GaIn₃Zn₂Mg₁₂ (P6̄, no. 174), (101̄0) plane strained biaxially by +3% / AM05 / theoretical band-gap energy: 0.00 eV
Sr₄SSe₃ (Cmmm, no. 65) / HSE06 hybrid DFT / theoretical band-gap energy: 3.15 eV
TiSi₂O₆ (C2, no. 5), [010] axis strained uniaxially by +2.4% / HSE06 hybrid DFT / theoretical band-gap energy: 6.03 eV
CoPtCu2Al4 (P4mm) / GGA-PBEsol / theoretical band-gap energy: 0.00 eV
AlIn₂Se₄ (I4̄, no. 82), under biaxial strain of +1.5% in the (001) plane, other dimensions fixed / GGA-PBEsol / theoretical band-gap energy: 0.00 eV
In₃Au₁₂Fe (P4/mmm, no. 123) / HSE06 hybrid DFT / theoretical band-gap energy: 0.00 eV
6H-ZnS / r2SCAN meta-GGA / theoretical band-gap energy: 2.76 eV; vs measured: band gap = 3.84 eV (6H)
In₂Sc₃YN₆ (Amm2, no. 38), (001) plane strained biaxially by -3.6% / GGA-PBEsol / theoretical band-gap energy: 0.67 eV